Simulation summary

Within r2SCAN+U, Cu2NiWO5 (space group P-1) (remark: the magnetic order is undecided) is found to have a largest local moment of 1.71 μ_B, a magnetization of 0.00 T and an energetic preference for ferromagnetism over the lowest-lying alternative ordering of -6 meV per magnetic atom.
Within DFT-r2SCAN, AlMo3O6 (space group Pna21) is found to have a largest local moment of 0.88 μ_B, a magnetization of 0.00 T, a magnitude of the spin polarization at the Fermi level of 0.00 % and an energetic preference for ferromagnetism over the lowest-lying alternative ordering of -84 meV per magnetic atom.